Within GGA-PBEsol, Mg2Cd3STe4 in R3m (remark: without LO-TO splitting) is found to have a top zone-centre optical mode of 290 cm^-1.